1. CO8Si3 (C2/m, monoclinic): r2SCAN meta-GGA mean atomic volume 7.6 A^3/atom
2. ordered In0.5Ga1.5O3 (R-3, rhombohedral): DFT (PBE) calculated E_gap 1.80 eV; vs lab value: In0.5Ga1.5O3 (alloy): band gap = 4.55 eV (PLD film)
3. ordered ZnS0.5Se0.5 (P-4m2, tetragonal): PBE+D3(BJ) mean atomic volume 20.9 A^3/atom
4. Cl4Ti (C2/c, monoclinic): PBE+D3(BJ) ΔEf -1.68 eV atom⁻¹
5. ordered LiTa0.5Nb0.5O3 (Pmm2, orthorhombic): MACE-MPA-0 (machine-learned potential) bulk elastic modulus 101 GPa
6. ordered Mg0.5Cd0.5Te (R3m, rhombohedral): SevenNet-0+D3(BJ) (machine-learned potential) elastic stiffness constant C44 7.56 GPa, polycrystalline Poisson's ratio ν (Hill average) 0.394, isotropic aggregate VP 3.237 km s⁻¹, transverse sound velocity vt of the polycrystalline aggregate 1.355 km s⁻¹, elastic-constant Debye temperature TD 141.2 K
7. Sn2TiN2O (I4/mmm): DFT (PBEsol) mean atomic volume 13.3 A^3/atom
8. NiSi (Pmmn): DFT (PBEsol) DOS within ~0.2 eV of EF 0.270 states/eV per atom, average electron speed at the Fermi level 5.752 10⁵ m/s